The reaction O-H* + Si(NCO)4 → O-Si(NCO)3* + HNCO on amorphous SiO2 with 4.1 OH per nm² (1.45 nm² cell, gas at 10 Pa) was studied in transition-state theory on r²SCAN+rVV10 (remark: this method missed its lab check on sticking probabilities; one patch of a glass that a learned potential made; the adsorbed and transition states count from slightly different forms of the surface; the slab has a lower form), where its log10 of the net rate per site in s⁻¹, ignoring competing reactions (150 °C) equals -5.6, its log10 of the net rate per site in s⁻¹, ignoring competing reactions (250 °C) equals -5.3, its log10 of the net rate per site in s⁻¹, ignoring competing reactions (350 °C) equals -5.0 and its log10 of the net rate per site in s⁻¹, ignoring competing reactions (450 °C) equals -4.8.